First-principles data

Boltzmann equation in r2SCAN+U gives K2Mn3Fe2O10 [C2/m] (temperature: 300) a r2SCAN+U average phonon linewidth-to-frequency ratio at room temperature of 1.5 % and a relative contribution of phonon coherences to the lattice thermal conductivity at room temperature (BTE, r2SCAN+U) of 8.51 %.
DFT (r2SCAN) predicts that MnCu [P4/nmm] has a largest atom-resolved magnetic moment of 3.72 μ_B, a saturation magnetization of 0.00 T, an abs((N_↑ − N_↓)/(N_↑ + N_↓)) at EF of 0.00 % and a ferromagnetic stabilization energy relative to the lowest competing magnetic order of -249 meV per magnetic atom.
Boltzmann equation in r2SCAN+U gives Ge2VO6 [P42/mnm] (temperature: 300) an average frequency-normalised phonon broadening at room temperature from r2SCAN+U Boltzmann transport calculations of 1.08 % and a relative contribution of phonon coherences to the lattice thermal conductivity at room temperature (BTE, r2SCAN+U) of 2.48 %.
strained cells' levels (r2SCAN, without spin-orbit coupling) predicts that MgHgCd2S4 [I-42m] has a deformation potential Ξ of the conduction band of 3.6 eV.
r2SCAN+D4 predicts that Hg9Sc2Ge4F24 [P-1] (wavelength: 633, thickness: 10) has an a* (+ red, − green) of -3, a yellowness (b*) of 5, a C* of 6, a planar-surface αs of 44 %, a visible light transmittance of a film 10 nm thick of 78 % and a width of the hyperbolic energy window of 1.94 eV.
rev-vdW-DF2 predicts that Ac2O2Te5 [Cmcm] has a formation energy per atom of -1.62 eV atom⁻¹.
DFT (r2SCAN) predicts that CaInSi [P3m1] has an average volume per atom of 25.1 Å3/atom.
rev-vdW-DF2 predicts that InAs2Se2 [R-3m] has a net spin moment of 0.00 μ_B/atom.
DFT (r2SCAN) gives KTl5O3 [P31m] a shear modulus of elasticity of 11 GPa and a tensile modulus of 27 GPa.
DFT (r2SCAN) predicts that Cd3Sb2O8 [C2/m] has a ρ of 6.61 g/cm^3, an E_hull (compound itself excluded from the hull) of 57 meV per atom and a cohesion energy of 3.83 eV atom⁻¹.
hybrid DFT (HSE06) predicts that SrGa2O4 [Pmmn] has a computed energy band gap of 4.76 eV. When SrGa2O4 (phase not stated) is measured, the optical gap is 4.7 eV (optical absorption).
DFT (r2SCAN) predicts that the (211) surface of Mo6OsGe [Pm-3] has a surface formation energy of 2.78 J/m2.
DFT (r2SCAN) gives La2Cu3Al5 [P4mm] an average volume per atom of 19.1 Å3/atom.
r2SCAN+U predicts that InCr(BO3)2 [R-3] (remark: the magnetic order is undecided) has a net spin moment of 0.30 μ_B/atom.
hybrid DFT (HSE06) gives WO2 [R3m] a computed direct band gap of 2.32 eV and a computed band gap with SOC of 1.62 eV.
DFT (PBEsol) predicts that Sc3Nb4C3N4 [R-3m] has a formation energy per atom of -1.36 eV atom⁻¹.